First-principles data

HSEsol predicts that triclinic SnAu<sub>2</sub>CdS<sub>4</sub> (P-1) has a ΔH<sub>f</sub> of -0.36 eV per atom.

r2SCAN+rVV10 predicts that SrY3Te4 (R-3m) has a ΔH<sub>f</sub> of -1.65 eV per atom.

DFT-r2SCAN predicts that orthorhombic AlMgF<sub>5</sub> (Immm) has a ΔH<sub>f</sub> of -3.81 eV per atom.

DFT-PBEsol predicts that rhombohedral ordered ScSe<sub>0.5</sub>S<sub>0.5</sub> (R3m) has a ΔH<sub>f</sub> of -1.88 eV per atom.

r2SCANh predicts that wolframite NbInO<sub>4</sub> has a ΔH<sub>f</sub> of -2.52 eV per atom.

r2SCANh predicts that LaAgTi2O6 (P2/c) has a ΔH<sub>f</sub> of -3.04 eV per atom.

r2SCAN+rVV10 gives hexagonal VLiS<sub>2</sub> (P6<sub>3</sub>/mmc) a ΔH<sub>f</sub> of -1.35 eV per atom.

DFT-r2SCAN predicts that trigonal BiDy<sub>2</sub>PrCs<sub>4</sub>SeS<sub>7</sub> (P3m1) has a ΔH<sub>f</sub> of -1.82 eV per atom.